Computed values

[optB88-vdW] triclinic Au2InGaTe4 (space group P1) (remark: doubtful: it includes the strain energy of another functional's geometry): AuGaTe2–AuInTe2 mixing energy (P1 endmembers as reference) = -14.68 meV atom⁻¹